DFT results

According to PET-OMat-S (machine-learned potential), CuRuNb₂ (P4/mmm, #123) has a lowest optical phonon at the zone centre (negative if imaginary) of 99.30 cm⁻¹.
According to PET-OMAD-S (machine-learned potential), GaBN₂ (P3m1, #156) has a lowest optical phonon at the zone centre (negative if imaginary) of 256.0 cm⁻¹.
According to WC, wurtzite mercury selenide has a lowest optical phonon at the zone centre (negative if imaginary) of 19.41 cm⁻¹.
According to DFT (PBE), TiNbPb₂O₆ (P4/mmm, #123) has a lowest optical phonon at the zone centre (negative if imaginary) of -35.87 cm⁻¹.
According to MACE-MPA-0 (machine-learned potential), InZnScC₂ (P4̄m2, #115) has a lowest optical phonon at the zone centre (negative if imaginary) of 17.76 cm⁻¹.
At the SevenNet-l3i5 (machine-learned potential) level, BiAg₂Li (Fm3̄m, #225) shows a lowest optical phonon at the zone centre (negative if imaginary) of 59.68 cm⁻¹.
At the rev-vdW-DF2 level, Ru (ruthenium) (+1.5% (0001) biaxial strain) shows a lowest optical phonon at the zone centre (negative if imaginary) of 192.2 cm⁻¹.
At the DFT (PBEsol) level, Na3SbS4 (I-43m) shows a lowest optical phonon at the zone centre (negative if imaginary) of 66.48 cm⁻¹, a mean electronic relative permittivity of 5.081, a long-wavelength refractive index (mean over directions) of 2.254 and a birefringence (extraordinary less ordinary index) of 0.000.
According to DFT-LDA, CdI2-type hafnium diselenide (+1% (0001) biaxial strain) has a lowest optical phonon at the zone centre (negative if imaginary) of 100.7 cm⁻¹.
At the MACE-MPA-0 (machine-learned potential) level, MgAg2 (Cmcm) (at 8 GPa) shows a lowest optical phonon at the zone centre (negative if imaginary) of 54.39 cm⁻¹.
At the r2SCAN+D3(BJ) level, senarmontite (antimony trioxide) shows a lowest optical phonon at the zone centre (negative if imaginary) of 62.11 cm⁻¹.
At the PET-OMat-S (machine-learned potential) level, NiAgTlF₄ (I4mm, #107) shows a lowest optical phonon at the zone centre (negative if imaginary) of -32.54 cm⁻¹.